crystal; space group; case; functional; remark; result
MgTiIrZn; F4̄3m, cubic; -; HSE06; -; computed energy band gap 0.00 eV
Ba₃As₃P₃N₈O₆; P1, triclinic; -; PBEsol; doubtful: the cell isn't fully relaxed; "direction-averaged hole mass mh (harmonic mean) 1.831 m_0; isotropic shear modulus μ (Hill approximation) 43.40 GPa; isotropic Young's modulus in the Voigt–Reuss–Hill (VRH) scheme 110.1 GPa; highest Γ-point phonon frequency of the simulation cell 1145 cm^-1; mixing energy relative to Ba₃P₆N₈O₆ and Ba₃As₆N₈O₆ in the P3̄ structure -0.335 meV atom⁻¹; ν (Hill average) 0.268"
ordered Sc₀.₂₅Ga₀.₂₅Al₀.₅N; Pmm2, orthorhombic; +4.5% biaxial strain in the (001) plane; vdW-DF2; -; computed lowest direct bandgap 2.844 eV
RbNCO; R3m, rhombohedral; -; r²SCAN; -; average volume per atom 22.9 A^3/atom